Computed values

PBEsol predicts that Cd5 S4 Se2 Sn1 (space group P-3m1, trigonal) (remark: without LO-TO splitting) has a highest-frequency Γ mode without LO–TO splitting of 250 cm⁻¹.